Simulation summary

Q: What does transition-state theory on RPBE//r²SCAN+rVV10 give for the etch step (*N)SnF3 + HF(g) → *NH + SnF4(g) (HF breaking the last Sn-N back bond; once the site has reacted with 2 HF; Sn in place of the reacting Si atom; the site also has a dative bond to *NH; the site also has a dative bond to *NH2) on β-Si3N4(0001) with a mixed termination of 6.0 NH2 nm⁻² and 6.0 NH nm⁻² (1.50 nm² slab model) (remark: r2SCAN+rVV10 missed its lab check on barriers; the products lie above the transition state)?
A: The common logarithm of the rate in s⁻¹ per empty site for crossing the barrier from the gas at 1 Torr and 250 °C is -5.3, the common logarithm of the rate in s⁻¹ per empty site for crossing the barrier from the gas at 1 Torr and 600 °C is -2.2, the log10 of the forward rate constant (s⁻¹) at 25 °C, starting from the adsorbed reactant is -8.0, the log10 of the forward rate constant (s⁻¹) at 250 °C, starting from the adsorbed reactant is 0.7 and the log10 of the forward rate constant (s⁻¹) at 600 °C, starting from the adsorbed reactant is 5.3.